Simulation summary

DFT-r2SCAN gives Ir2AgCu2Al5 [Cm] a density of states within about 0.4 eV of the Fermi level of 0.333 states/eV per atom. DFT (LDA) gives Se_P (next to 1 Ga and 3 In) in In2GaP2Bi [P3m1] (-1% biaxial strain in the (0001) plane (indexed on the ordered cell), 25% Se doping) a density of states within about 0.4 eV of the Fermi level of 0.251 states/eV per atom. DFT-r2SCAN predicts that neutral V_C (next to 2 Al, 2 Hf and 2 Zr) in HfZr2AlC4 [Pmmm] (32-site supercell) has a density of states within about 0.4 eV of the Fermi level of 0.209 states/eV per atom. DFT-r2SCAN predicts that neutral V_W (next to 2 Se, 4 Te and 2 W) in W2Mo2SeTe7 [Pm] (24-site supercell) has a density of states within about 0.4 eV of the Fermi level of 0.425 states/eV per atom. rSCAN gives B2 AuZn a density of states within about 0.4 eV of the Fermi level of 0.220 states/eV per atom. DFT-r2SCAN predicts that neutral Mn_Ni in L21 Ni2MnIn (32-site supercell) has a density of states within about 0.4 eV of the Fermi level of 0.582 states/eV per atom, a spin polarisation near the Fermi level of -38.71 %, a net spin moment of the cell of 41.93 μB and a largest spin moment on one atom of 3.912 μB. rSCAN predicts that Pt8GeSi3 [C2/m] has a density of states within about 0.4 eV of the Fermi level of 0.256 states/eV per atom. DFT-PBE predicts that C_N (site 2 of 6) in TaVN2 [Cm] (doped with 16.7% carbon) has a density of states within about 0.4 eV of the Fermi level of 0.191 states/eV per atom. r2SCAN+D3(BJ) predicts that Bi_Te (site 3 of 8) in TiMo3Te8 [Pm] (doped with 6.25% bismuth) has a density of states within about 0.4 eV of the Fermi level of 0.467 states/eV per atom. DFT (LDA) gives Pb_Bi in BiVSe4 [P-6m2] (1 of 4 replaced) a density of states within about 0.4 eV of the Fermi level of 0.643 states/eV per atom, a spin polarisation near the Fermi level of -10.97 %, a net spin moment of the cell of 3.501 μB and a largest spin moment on one atom of 1.129 μB. DFT-PBE predicts that Au5Sb [R32] (remark: doubtful) has a density of states within about 0.4 eV of the Fermi level of 0.313 states/eV per atom. DFT-PBE gives Mo3B2 [P4/mbm] a density of states within about 0.4 eV of the Fermi level of 0.532 states/eV per atom. DFT-PBE predicts that IrRuRh3NiAl6 [Fmmm] has a density of states within about 0.4 eV of the Fermi level of 0.295 states/eV per atom and an energy of mixing from Ru2Rh3NiAl6 and Ir2Rh3NiAl6 in the Pmmm structure of -13.90 meV/atom. DFT-PBEsol predicts that ZrTiGe2Si2 [F222] has a density of states within about 0.4 eV of the Fermi level of 0.348 states/eV per atom and an energy of mixing from TiGeSi and ZrGeSi in the F222 structure of 27.85 meV/atom. DFT-PBEsol gives neutral In_Li in LiIn [Pm-3m] (32-site supercell) a density of states within about 0.4 eV of the Fermi level of 0.314 states/eV per atom. DFT-PBEsol gives neutral Y_Al in YAlSi [Cmcm] (36-site supercell) a density of states within about 0.4 eV of the Fermi level of 0.373 states/eV per atom.